According to DFT-r2SCAN, Na6BaHg2 [P4/mmm] has a width of hyperbolic range of 0.00 eV and a mean interband ε2 from 800 to 2500 nm of 33.
According to DFT-r2SCAN, Sc3PdPt2 [P4/mmm] has a width of hyperbolic range of 0.00 eV and a mean interband ε2 from 800 to 2500 nm of 9.2.
At the r²SCAN+rVV10 level, TeSe [I4/mmm] shows a width of hyperbolic range of 0.78 eV and a mean interband ε2 from 800 to 2500 nm of 37.
According to DFT-r2SCAN, SrAgZn [C2/m] has a width of hyperbolic range of 0.00 eV and a mean interband ε2 from 800 to 2500 nm of 32.
At the DFT-r2SCAN level, Y2Rh4Ga3Ge [P-4m2] shows a width of hyperbolic range of 0.00 eV and a mean interband ε2 from 800 to 2500 nm of 39.
According to DFT-r2SCAN, YAu6Zn6 [Immm] has a width of hyperbolic range of 0.00 eV and a mean interband ε2 from 800 to 2500 nm of 66.
At the DFT-r2SCAN level, Ca3Rh2Ga9 [Immm] shows a width of hyperbolic range of 0.00 eV and a mean interband ε2 from 800 to 2500 nm of 33.
At the DFT-r2SCAN level, Ba2NiAu6Ge [R-3m] shows a width of hyperbolic range of 0.00 eV and a mean interband ε2 from 800 to 2500 nm of 21.
According to DFT-r2SCAN, TaNi2Pt [I-4m2] has a width of hyperbolic range of 0.00 eV and a mean interband ε2 from 800 to 2500 nm of 19.
At the DFT-r2SCAN level, Ti6PdSb2 [P-62m] shows a width of hyperbolic range of 0.00 eV and a mean interband ε2 from 800 to 2500 nm of 39.
At the DFT-r2SCAN level, Sr5LaIn6 [Cmmm] shows a width of hyperbolic range of 0.00 eV and a mean interband ε2 from 800 to 2500 nm of 24.
At the DFT-r2SCAN level, Zr2Pd3Zn2 [C2/m] shows a width of hyperbolic range of 0.00 eV and a mean interband ε2 from 800 to 2500 nm of 44.